Crystal, Space group, Theory, Remark, Enthalpy of formation [eV per atom]
PtPdSe4, C2/m, TPSS, doubtful: it includes the strain energy of another functional's geometry, -0.26
RuW3Ni2Cu2Al8, Fmmm, hybrid DFT (HSE06), doubtful: it includes the strain energy of another functional's geometry, -0.24